{"formula": "Cd1 Cl8 Mg1 Na4", "sg": "P2/m", "xc": "GGA-PBEsol", "mean bond length at the Cd site for 6-fold coordination [Å]": 2.623, "mean bond length at the Mg site for 6-fold coordination [Å]": 2.528}
{"formula": "Cd1 In2 Mg1 Ni4 Zr2", "sg": "Amm2", "xc": "GGA-PBEsol", "mean bond length at the Cd site for 6-fold coordination [Å]": 2.697}